First-principles data

cubic cobalt silicide CoSi2 in Fm-3m, cleavage along a (111) plane doped with In at Si sites, C1 fluorite type, In density 2.05 nm⁻² (1/4 planar primitive cells), cell kept neutral, split between atomic planes 1.53 Å apart, Si as the outermost layer on each side / RPBE on rescaled r2SCAN geometries (remark: not checked against measurements) / change in the rigid work of separation per In atom (from the pure crystal's) -1.00 eV / peak traction (in rigid separation, estimated at r2SCAN's peak opening) 21.7 GPa / relative change in the peak traction (from the pure crystal's, estimated at r2SCAN's peak opening) -13.6 %